{"formula": "amorphous InGaZnO₄ with 6.9 OH/nm²", "case": "band of the Zn-O stretch of O bonded to Ga, In and Zn (mixed with the In-O stretch of O bonded to Ga, In and Zn; skeletal bend at Ga bonded to five O; one mode per cell) at the reacting site before the step O-H* + O-ZnEt* → (O)2Zn* + C2H6 (earlier: ZnEt2 binds at O-H and loses Et as C2H6), computational cell 1.2 nm² in area", "xc": "DFT-PBEsol", "remark": "one small patch, and a learned potential made the glass", "average length of the stretching bonds [Å]": 1.869}